Calculated properties

According to PBEsol, RbBaI3 (space group Pnma) (fixed RbPbI3 cell) has a CBM effective mass of 0.73 m₀.

At the PBE level, V6Co6B (space group Fd-3m) shows a unit-cell parameter a of 10.63 Å.

According to MACE-MPA-0 (machine-learned potential), MgZnO2 (space group R-3m) (+2% [0001] uniaxial strain) has an E(ε) − E(0) of 3.199 meV per atom and an applied uniaxial stress (σ > 0 for tension) of 5.179 GPa.

At the PBE level, GeBi2SeTe3 (space group Imm2) shows a crystal density of 6.559 g/cc, an average nearest-neighbor distance of 2.843 Å, a unit-cell parameter a of 6.069 Å, a b-axis lattice constant of 6.229 Å, a c-axis length of 12.76 Å and a d_avg (Bi site to first-shell neighbours) of 3.086 Å.